Simulation summary

transition-state theory on rev-vdW-DF2//r²SCAN+rVV10 (no better than guessing on published processes) gives the initial uptake of (benzene)(1,3-cyclohexadiene)ruthenium after the inhibitor acetylacetone (enol) (100 Pa; a layer with a one-molecule gap in each cell wherever it stays) on bare TiN(100) substrate compared with an amorphous Si₃N₄ substrate exposing 4.3 NH₂ and 4.3 NH sites per nm² (precursor partial pressure 10 Pa) (remark: this method missed its lab check on sticking probabilities; first steps on ideal surfaces, not a film's selectivity; one patch of a glass that a learned potential made; the limits are for a further step that takes 1 s or no time; the slab has a lower form; this approach missed its lab check on selectivity; uptake on Si3N4 may be too low; uptake on TiN(100) is rough) a lower limit of lg(r_TiN(100)/r_Si₃N₄) at 150 °C of -8.8, a lower limit of lg(r_TiN(100)/r_Si₃N₄) at 250 °C of -9.4, a lower limit of lg(r_TiN(100)/r_Si₃N₄) at 350 °C of -9.9, an upper bound on log10(r_TiN(100)/r_Si₃N₄) at 150 °C of 1.8, an upper bound on log10(r_TiN(100)/r_Si₃N₄) at 250 °C of 4.2 and an upper bound on log10(r_TiN(100)/r_Si₃N₄) at 350 °C of 4.7.